Simulation summary

orthorhombic AgHg2BS4 (Pmn2_1, orthorhombic), Au_Hg defect, substitution level 1/8; r²SCAN; ΔE_sub: 0.92 eV